Calculations on a (10-10) slab of GaAl5 intermetallic in P-3m1, trigonal (7.4 Å film) with GGA-PBEsol yield a surface energy σ of 0.98 J m-2.
With r²SCAN, we obtain for a neutral missing Pd atom (v(Pd)) (site 4 of 4) in YNb2Pd9 intermetallic in I4/mmm, tetragonal (24-atom cell, from the pure elements) a formation enthalpy of 1.98 eV.
With GGA-PBEsol, we obtain for a (001) slab of copper bismuth oxide (CuBiO3) in P21/c, monoclinic (4.2 Å film) a CBM depth below vacuum of 5.08 eV.
Calculations on Mn2Co4ZnIn intermetallic in P4/mmm, tetragonal with HSE03 yield a net magnetic moment μ of 1.74 μ_B/atom.
Calculations on Ge substituting for Ga in V6IrGa in Pm-3 (1 in 4) with rVV10 yield a density of states within about 0.4 eV of the Fermi energy of 1.021 states/eV per atom.
With HISS, we obtain for a (001) slab of Sr3MgIn intermetallic in Cmcm, orthorhombic (5.8 Å film) a WF of 2.68 eV.
Calculations on a (101) slab of MgTi intermetallic in P4/nmm, tetragonal (10.9 Å film) with GGA-PBEsol yield a WF of 3.63 eV.
With PBEsol+D3(BJ), we obtain for P substituting for Te (P(Te)) in Cd2HgSeTe2 in C2, monoclinic (1 in 8) (remark: doubtful: it includes the strain energy of another functional's geometry) a ΔE_sub of 1.06 eV.
With mBEEF, we obtain for Ag substituting for Rh (Ag(Rh)) in Nb6FeRh intermetallic in Pm-3, cubic (1 in 4) (remark: doubtful: the average over energy may be far from the value at the Fermi level itself, and can even change the other way) a density of states within about 0.4 eV of the Fermi energy of 0.818 states/eV per atom.
Calculations on a slab cut parallel to the (010) plane of ferrous pyrophosphate (about 12 Å thick, with Sn for the outermost Fe) with HISS yield a largest on-site spin moment of 3.619 μB.
Calculations on a neutral Pt antisite on the vanadium site (Pt(V)) in Hf2V3Pt intermetallic in R-3m, rhombohedral (24-atom cell) with GGA-PBEsol yield a density of states within about 0.4 eV of the Fermi energy of 0.915 states/eV per atom.
With HSE06, we obtain for Nb substituting for vanadium (Nb(V)) in VNi2Ga intermetallic in I4/mmm, tetragonal (1 in 8) (remark: doubtful) a ΔE_sub of -0.17 eV.
With PET-MAD-S 1.6 (machine-learned potential), we obtain for BiSb3Te6 in P21/m, monoclinic an enthalpy of formation of -0.16 eV per atom.
Calculations on a slab cut parallel to the (100) plane of SrB2C2 (about 8 Å thick ({110} on the underlying tetragonal axes)) with HSE06 yield a theoretical band gap of 1.27 eV.
Calculations on the (110) surface of Tl2Cu2SnSe4 in Fmm2 (12.0 Å film) with r²SCAN yield a CBM depth below vacuum of 4.46 eV.
With HISS, we obtain for Sr2PdAg intermetallic in P4/mmm, tetragonal a density of states within about 0.4 eV of the Fermi energy of 0.420 states/eV per atom.
Calculations on a neutral missing Sb atom (v(Sb)) (5-fold site) in lanthanum iridium rhodium antimonide (LaIrRhSb2) in P4/nmm, tetragonal (30-atom cell) with HISS yield a density of states within about 0.4 eV of the Fermi energy of 0.475 states/eV per atom.
Calculations on RuCo2Ni2Al5 intermetallic in Amm2, orthorhombic with vdW-DF2 yield a density of states within about 0.2 eV of the Fermi energy of 0.512 states/eV per atom, a spin polarisation near the Fermi level of 5.12 % and a largest on-site spin moment of 0.273 μB.
With r²SCAN, we obtain for magnesium chromium oxide (Mg2Cr2O7) in C2/m, monoclinic a cell parameter a of 6.115 angstrom, a cell length b of 8.717 angstrom, a c-axis lattice parameter of 4.916 angstrom, a mass per unit volume of 3.413 g/cc, a mean nearest-neighbour (NN) spacing of 1.766 angstrom and a ∠(a, c) of the conventional cell of 100.7 °.
Calculations on the (001) surface of NiAu2Sn4 in C2/m (17.3 Å film) with r²SCAN yield a WF of 4.59 eV.
With r²SCAN, we obtain for a (001) slab of Fe3Co2Ni7 intermetallic in C2, monoclinic (18.1 Å film) (remark: doubtful) a spin polarisation near the Fermi level of -59.69 %.
Calculations on the (110) surface of FePt5 in P4/mmm (7.7 Å film) with LDA yield a theoretical band gap of 0.00 eV.
Calculations on the (100) surface of BaNiGe in P4/nmm (10.3 Å film) with BEEF-vdW yield a WF of 2.99 eV.
Calculations on As substituting for Ir in IrO2 in Pa-3 (1 in 16) with HSE06 yield a ΔE_sub of -0.99 eV.
With r²SCAN, we obtain for Ti substituting for Hf (Ti(Hf)) (15-fold site) in hafnium nickel phosphide (Hf2Ni12P7) in P-6, hexagonal (1 in 4) a density of states within about 0.4 eV of the Fermi energy of 0.461 states/eV per atom.
Calculations on Nb substituting for Ti (Nb(Ti)) in TiNi2Cu intermetallic in Pmmn, orthorhombic (1 in 8) with HSE06 yield a ΔE_sub of 0.56 eV.
Calculations on BaSI in C2/m, monoclinic with GGA-PBEsol yield a Debye characteristic temperature from elastic data of 149.7 K.
With B1WC, we obtain for Pt2Te2Se3S5 in P1, triclinic (remark: doubtful: it includes the strain energy of another functional's geometry) a PtTeSe4–PtTeS4 mixing energy (C2/m endmembers as reference) of 0.178 meV atom⁻¹.
Calculations on Ge substituting for O (Ge(O)) (6-fold site) in hexagonal lanthanum oxide in P-3m1, trigonal (1 in 18) with GGA-PBEsol yield a ΔE_sub of 8.09 eV.
With MACE-MPA-0 (machine-learned potential), we obtain for Sn5GeSi2C4 in P1 a modulus of rigidity (Hill average) of 14.78 GPa, a Young's modulus (Voigt–Reuss–Hill average) of 41.12 GPa, a highest Γ-point phonon frequency of the simulation cell of 851.3 1/cm, a Ge3SiC2–Sn3SiC2 mixing energy (Cm endmembers as reference) of 7.848 meV atom⁻¹, a Voigt-Reuss-Hill Poisson ratio ν_VRH of 0.391 and an aggregate compressional wave velocity V_P of 3.843 km/s.
With vdW-DF3-opt2, we obtain for the (100) surface of CaGeO3 perovskite in Pnma (8.0 Å film) a CBM depth below vacuum of 4.63 eV.
With HSE06, we obtain for Ge substituting for Al (site 2 of 2) in Sc2GaAl2N5 in R3m (1 in 8) a ΔE_sub of 4.47 eV.